Calculated properties

## monoclinic ZrO2, Ru_Zr defect, total magnetic moment 2 μB for q = +2 and 3 μB for q = +1
r2SCAN results
remark: the spin is unsure; a lower electronic state was found; the carrier changes its orbital on the way; the host also self-traps holes; from an extrapolated curve; such barriers missed their lab check, and real ones can be far lower
classical hole capture barrier at charge +1 from the configuration coordinate diagram: 0.22 eV
Marcus hole-capture barrier, q = +1: 0.22 eV

## Si, Mn_Si defect, total magnetic moment 2 μB for q = +1 and 3 μB for q = 0
DD-r2SCAN results
remark: may be a broken-symmetry spin state; from an extrapolated curve; such barriers missed their lab check, and real ones can be far lower
classical barrier to electron trapping by the defect in charge state +1, from configuration-coordinate curves: 1.80 eV
classical hole capture barrier at charge 0 from the configuration coordinate diagram: 0.07 eV

## 4H-SiC [P63mc], Hg_Si defect, h configuration on the Si sublattice, M(q = +1) = 3 μ_B, M(q = 0) = 2 μ_B
r2SCAN results
remark: such barriers missed their lab check, and real ones can be far lower
classical hole capture barrier at charge 0 from the configuration coordinate diagram: 0.00 eV
Marcus hole-capture barrier, q = 0: 0.00 eV

## beta-Si3N4 [P63/m], Se on N's site, on the N site with 3 Si neighbours at a mean 1.74 Å, net spin 0 μB at charge +1 and 1 μB at charge 0, in a metastable form at charge 0
r2SCAN results
remark: one charge is never the lowest (negative U); from an extrapolated curve; such barriers missed their lab check, and real ones can be far lower
classical barrier to electron trapping by the defect in charge state +1, from configuration-coordinate curves: 0.00 eV
ΔE_b for e⁻ capture (Marcus), initial charge state +1: 0.02 eV
Marcus hole-capture barrier, q = 0: 0.96 eV

## monoclinic HfO2, Nb_Hf-V_O associate, O sublattice position coordinated by 3 Hf atoms, mean separation 2.08 Å, total spin magnetization 1 μB (charge state +2), 0 μB (charge state +1)
r2SCAN results
remark: the host also self-traps holes; such barriers missed their lab check, and real ones can be far lower
classical hole capture barrier at charge +1 from the configuration coordinate diagram: 0.92 eV
Marcus hole-capture barrier, q = +1: 0.94 eV

## hexagonal La2O3 [P-3m1], Al_La defect, total magnetic moment 0 μB for q = 0 and 1 μB for q = -1
HSE06 results
remark: depends on the cell's size; such barriers missed their lab check, and real ones can be far lower
classical barrier to electron trapping by the defect in charge state 0, from configuration-coordinate curves: 0.07 eV

## wurtzite GaN [P63mc], In on Ga's site next to a vacancy of N, net spin 0 μB at charge +3 and 1 μB at charge +2
HSE06 results
remark: from an extrapolated curve; such barriers missed their lab check, and real ones can be far lower
classical barrier to electron trapping by the defect in charge state +3, from configuration-coordinate curves: 1.31 eV

## monoclinic Ga2O3, C_O defect, O sublattice position coordinated by 3 Ga atoms, mean separation 1.87 Å, total spin magnetization 1 μB (charge state +5), 0 μB (charge state +4)
DD-r2SCAN results
remark: it has rearranged away from the named sites; the same atoms are lower as another defect; an unsure charge correction; one vibration describes it poorly; the host also self-traps holes; such barriers missed their lab check, and real ones can be far lower
classical hole capture barrier at charge +4 from the configuration coordinate diagram: 0.01 eV
Marcus hole-capture barrier, q = +4: 0.04 eV

## AlN, Zn_Al defect, total magnetic moment 1 μB for q = 0 and 0 μB for q = -1
DD-r2SCAN results
remark: from an extrapolated curve; such barriers missed their lab check, and real ones can be far lower
classical hole capture barrier at charge -1 from the configuration coordinate diagram: 0.26 eV

## cubic Y2O3, V_O defect, total magnetic moment 1 μB for q = +1 and 0 μB for q = 0
DD-r2SCAN results
remark: such barriers missed their lab check, and real ones can be far lower
classical barrier to electron trapping by the defect in charge state +1, from configuration-coordinate curves: 0.42 eV
ΔE_b for e⁻ capture (Marcus), initial charge state +1: 0.36 eV

## Ge, Sn_Ge-H_i associate, total magnetic moment 1 μB for q = 0 and 0 μB for q = -1
HISS results
remark: one charge is never the lowest (negative U); such barriers missed their lab check, and real ones can be far lower
classical barrier to electron trapping by the defect in charge state 0, from configuration-coordinate curves: 0.55 eV
ΔE_b for e⁻ capture (Marcus), initial charge state 0: 0.57 eV
Marcus hole-capture barrier, q = -1: 0.14 eV

## monoclinic HfZrO4 [Pc], Pt_Hf defect, total magnetic moment 0 μB for q = 0 and 1 μB for q = -1
r2SCAN results
remark: from an extrapolated curve; such barriers missed their lab check, and real ones can be far lower
classical barrier to electron trapping by the defect in charge state 0, from configuration-coordinate curves: 0.10 eV